Calculated properties

When orthorhombic HoScMg(210) surface (Pnma, orthorhombic) is calculated with DFT (PBEsol), the surface energy γ is 1.10 J/m2.
When tetragonal Hf4NbTe4 (I4/m, tetragonal) is calculated with r2SCAN+rVV10, the D_calc is 10.32 g/cm3, the cohesive energy is 5.60 eV atom⁻¹ and the density of states at the Fermi level is 0.408 per eV per atom.